Calculated properties

MgNiPt3S5O3 [Cm, no. 8]
functional: HSE06
calculated band gap: 0.00 eV

C5H12N2S [P21/c], at 0.5 GPa
functional: GW (G0W0@PBEsol)
calculated band gap: 6.39 eV

Co3PdPt2 [Amm2, no. 38], AFM stacking of FM (010) layers
functional: r²SCAN
calculated band gap: 0.00 eV

ZrN2O6F2 [P-3m1, no. 164]
functional: vdW-DF-C09
calculated band gap: 2.30 eV

MgPb2Sn2Te5 [R3m]
functional: r²SCAN
calculated band gap: 0.52 eV

Na2UF8 [I4/mmm, no. 139], biaxially strained by +3.6% in the (001) plane
functional: HSE06
calculated band gap: 4.89 eV

TiRu2Ni [P4/mmm, no. 123]
functional: PBEsol+DMFT
calculated band gap: 0.00 eV

V2Sn2S3Se5 [P3m1, no. 156], NSP calculation
functional: HSEsol
calculated band gap: 0.00 eV

Tl2MnF4 [I4/mmm], on the lattice of Cs2MnF4
functional: PBEsol+DMFT
calculated band gap: 4.53 eV

Mo2VTe6 [C2/m, no. 12]
functional: HSE06
calculated band gap: 0.00 eV

α-TeO2 [P41212], +2% uniaxial strain along [001]
functional: LAK
calculated band gap: 3.56 eV
expt.: unstrained TeO2 (α, P41212): optical gap = 3.75 eV

BaYCuTe2Se [Cmc2_1, no. 36]
functional: r²SCAN
calculated band gap: 0.92 eV